First-principles data

PBEsol+D3(BJ) gives Ca3Hg3As2P (space group P-6) (remark: doubtful: it includes the strain energy of another functional's geometry) an E<sub>f</sub> of -0.65 eV/atom.